Computed values

DFT-PBEsol run on Mn5Fe2Ni3 (P4/mmm), (110) surface, 8.0 Å film (remark: doubtful) finished: calculated electronic band gap = 0.00 eV
DFT (r2SCAN) run on NiGa7Co8 (Fd-3m), far configuration finished: D(E) averaged from about 0.4 eV below to about 0.4 eV above E_F = 0.555 states/eV per atom, spin polarization ratio near the Fermi energy = 7.37 %, maximum local spin moment = 1.014 μB
DFT-PBEsol run on Pt4BaSi4, thin (100)-oriented layer, roughly 13 angstroms thick, using the ordered phase's crystallographic axes finished: unit-cell edge length a = 4.600 angstrom, b = 8.439 angstrom, average distance from each atom to its closest neighbor = 2.469 angstrom, thickness t measured between outermost atomic centres = 11.18 angstrom
hybrid DFT (HSE06) run on ZnGaInO4 (R3m), vanadium incorporated on the In sublattice, site fraction 1/4 (remark: doubtful) finished: calculated widest DOS gap near the Fermi level E_F = 1.895 eV [measured: undoped ZnGaInO4 (R-3m): band gap = 3.5 eV (single crystal)]
DFT (r2SCAN) run on Tl2MoNaF6 (Fm-3m), In incorporated on the Tl sublattice (In_Tl), site fraction 1/6 finished: unit-cell edge length a = 8.601 angstrom, average distance from the impurity site to the 12 nearest atoms = 3.042 angstrom, relative change in mean atomic volume = -0.019 %
r2SCAN+rVV10 run on Co4NiCu (P3m1), Fe substituting for Co (site 4 of 8), 4.17% Fe finished: D(E) averaged from about 0.4 eV below to about 0.4 eV above E_F = 0.735 states/eV per atom, spin polarization ratio near the Fermi energy = -63.19 %, total magnetization of the cell = 47.3 μB, maximum local spin moment = 2.820 μB
mBEEF run on (001)-oriented Pd5Se2 surface (C2/c), 8.2 Å thick finished: D(E) averaged from about 0.2 eV below to about 0.2 eV above E_F = 0.576 states/eV per atom
vdW-DF3-opt2 run on GaZr3N2 (P63/mmc), Pb incorporated on the Ga sublattice (Pb_Ga), site fraction 1/6 finished: D(E) averaged from about 0.4 eV below to about 0.4 eV above E_F = 0.436 states/eV per atom
DFT (r2SCAN) run on (11-20)-oriented GaAgAu2Sc4 surface (R-3m), 9.5 Å thick finished: work function = 3.78 eV
PET-OMAD-S (machine-learned potential) run on Zr2Ti3NbN6 (Pmm2), neutral N vacancy (site 2 of 6), 48-atom cell, from the pure elements finished: formation energy E_f = 2.14 eV
DFT (r2SCAN) run on FeMnGe (P31m), Pb incorporated on the Ge sublattice (Pb_Ge) (next to 6 Fe and 3 Mn), site fraction 1/9 finished: D(E) averaged from about 0.4 eV below to about 0.4 eV above E_F = 0.518 states/eV per atom, spin polarization ratio near the Fermi energy = -52.75 %, maximum local spin moment = 3.463 μB
hybrid DFT (HSE06) run on (010)-oriented BiTlRbCs surface (Imm2), 15.7 Å thick finished: EA = 1.95 eV
PET-OMat-S (machine-learned potential) run on HfAu2Al (Fm-3m), Zn substituting for Au, 1 in 16 finished: ΔE_sub = 0.75 eV
hybrid DFT (HSE06) run on (010)-oriented RuTi3 surface (Cmcm), 4.4 Å thick finished: D(E) averaged from about 0.2 eV below to about 0.2 eV above E_F = 0.849 states/eV per atom
hybrid DFT (HSE06) run on Ag4SiSe4 (Cm) finished: calculated minimum direct band gap = 1.414 eV
DFT (r2SCAN) run on Co3Pt4Ni2 (C2/m) (remark: doubtful) finished: D(E) averaged from about 0.2 eV below to about 0.2 eV above E_F = 0.759 states/eV per atom
DFT-PBEsol run on Nb2ZrSi2C5 (P3m1), Sn incorporated on the C sublattice (Sn_C) (next to 4 Nb), site fraction 1/20 finished: D(E) averaged from about 0.4 eV below to about 0.4 eV above E_F = 0.268 states/eV per atom
hybrid DFT (HSE06) run on ScVO3 (Pnma), (001) surface, 10.0 Å film finished: calculated electronic band gap = 2.26 eV
DFT (r2SCAN) run on In3TiZr3Se8 (R-3m) finished: D(E) averaged from about 0.4 eV below to about 0.4 eV above E_F = 0.585 states/eV per atom
DFT (r2SCAN) run on C49 HfSi2 (Cmcm), Ga substituting for Si (next to 6 Hf and 2 Si), 2.78% Ga finished: D(E) averaged from about 0.4 eV below to about 0.4 eV above E_F = 0.210 states/eV per atom
vdW-DF run on Al2SrTe4 (P4/nbm), Mg incorporated on the Al sublattice (Mg_Al) (site 2 of 2), site fraction 1/8 (remark: doubtful: it includes the strain energy of another functional's geometry) finished: ΔE_sub = 0.25 eV
DFT (r2SCAN) run on (100)-oriented AlTaB surface (Cmcm), 6.6 Å thick finished: surface energy γ = 2.98 J m⁻²
PET-OMat-S (machine-learned potential) run on (010)-oriented RuTa2Sc surface (Immm), 9.0 Å thick finished: surface energy γ = 2.01 J m⁻²
DFT-PBEsol run on (100)-oriented Cu2Ag2Co3 surface (I4mm), 6.6 Å thick finished: work function = 4.52 eV